Computed values

Calculations on dolomite-type MgSn(BO₃)₂ with DD-r2SCANH with spin-orbit coupling yield an excess of the least direct gap over the band gap by DD-r2SCANH of 0.09 eV. With HSE06 with spin-orbit coupling where it matters, at 300 K, we obtain for Ga₂S₃ (space group #166) a density-of-states mass of the holes in HSE06 of 4.32 mₑ and a density-of-states mass of the electrons in HSE06 of 0.59 mₑ. With DFT (PBEsol), we obtain for Cu₅S₂Cl₃ (space group #5) (wavelength: 555, thickness: 200) a least plasma energy over polarisations of 1.87 eV, a ratio of the second-greatest to the greatest of the three principal plasma energies of 0.73, a width of the clear window above the lowest plasmon of 0.42 eV, a reflectance at 555 nm of 13 %, a plasmonic quality −ε1/ε2 at 555 nm of 0.00 and a lightness L* of 40. With DFT (r2SCAN), we obtain for Pb₆Lu₂O₉ (space group #66) a calculated Kane energy of the transition across the least direct gap of 0.56 eV. Calculations on a (041) slab of K₂PdP₂ (space group #63) with r2SCAN+rVV10 yield a work function of 2.0 eV. With r2SCAN+rVV10, we obtain for CsTlAg₂I₄ (space group #124) an energy of formation of -0.8 eV/atom. With anisotropic Eliashberg theory in r2SCAN, we obtain for TiNb₂C₃ (space group #71) (spin-orbit: if heavy) a superconducting temperature by anisotropic Eliashberg theory in r2SCAN, with any correction for spin-orbit coupling of 7.6 K. With AMSET (on HSE06's bands), we obtain for InGaSe₃ (space group #8) (wavelength: 980, thickness: 1500, diameter: 20, bias: 2, gap: HSE06, bands: hse06, shift: -0.5) (remark: with an input set by hand) a mobility of electrons in the photodiode of 233.6 cm²/(V s) and a mobility of holes in the photodiode of 18.2 cm²/(V s). With DFT (r2SCAN), we obtain for CoGaGe (space group #216) an energy of formation of -0.1 eV/atom. Calculations on K₃In₃Ge₁₂Si₈ (space group #223) with DFT (r2SCAN) yield an energy of formation of -0.1 eV/atom. With rev-vdW-DF2, we obtain for Cs₂(NO₃)Br (space group #44) a calculated band gap of 2.9 eV. Calculations on Sr₄GeSiB₄O₁₄ (space group #1) with DFT (r2SCAN) yield an electronic permittivity of 2.92, a lowest optical vibration at Γ of 92 cm⁻¹ and a highest vibration at Γ, with the longitudinal shift of 1474 cm⁻¹.